DFT results

3C-SiC, Mn at an interstitial site, 1E20 defects/cc, defect charge +1, free-carrier scattering off; r2SCAN + T-matrix and Boltzmann transport (remark: this method missed its lab check on dopants that give free carriers; the defect's scattering is probably a little low; may not be converged in the phonon mesh); 200 K lattice thermal conductivity 384 W/mK; 400 K lattice thermal conductivity 200 W/mK; 600 K lattice thermal conductivity 140 W/mK
β-Si3N4 (space group P63/m), Hf dopant on a Si site, charge state -2, free-carrier scattering neglected, defect concentration 1 × 10²⁰ cm⁻³, directionally averaged; HSE06 (partly with r2SCAN force constants) + T-matrix and Boltzmann transport (remark: the same calculation in r2SCAN missed its lab check on dopants that give free carriers; the defect's scattering is probably a little low; this method makes the pure crystal's conductivity far too high); 200 K lattice thermal conductivity 60.8 W/mK; 400 K lattice thermal conductivity 40.8 W/mK; 600 K lattice thermal conductivity 32.2 W/mK
B3 AlP, Ru dopant on an Al site, 1E20 defects/cc, defect charge +1, free-carrier scattering off; HSE06 (partly with r2SCAN force constants) + T-matrix and Boltzmann transport (remark: the same calculation in r2SCAN missed its lab check on dopants that give free carriers; the defect's scattering is probably a little low); 200 K lattice thermal conductivity 68.7 W/mK; 400 K lattice thermal conductivity 39.2 W/mK; 600 K lattice thermal conductivity 28.1 W/mK
α-Al2O3, vanadium dopant on an Al site, charge state 0, 2 unpaired spins, defect concentration 1e20 cm⁻³, isotropic average; HSE06 (partly with r2SCAN force constants) + T-matrix and Boltzmann transport (remark: the same calculation in r2SCAN missed its lab check; leaves out scattering by the defect's spin or reorientation); 200 K lattice thermal conductivity 63.3 W/mK; 400 K lattice thermal conductivity 24.3 W/mK; 600 K lattice thermal conductivity 15.7 W/mK
alpha-GaN, As at an interstitial site, charge state +3, free-carrier scattering neglected, defect concentration 1 × 10²⁰ cm⁻³, directionally averaged; HSE06 (partly with r2SCAN force constants) + T-matrix and Boltzmann transport (remark: the same calculation in r2SCAN missed its lab check on dopants that give free carriers; the defect's scattering is probably a little low); 200 K lattice thermal conductivity 125 W/mK; 400 K lattice thermal conductivity 66.8 W/mK; 600 K lattice thermal conductivity 48.9 W/mK
wurtzite InN (space group P63mc), La on In's site, neutral, 1e20 defects/cm³, averaged over directions; HSE06 (partly with r2SCAN force constants) + T-matrix and Boltzmann transport (remark: the same calculation in r2SCAN missed its lab check); 200 K lattice thermal conductivity 108 W/mK; 400 K lattice thermal conductivity 59.2 W/mK; 600 K lattice thermal conductivity 39.9 W/mK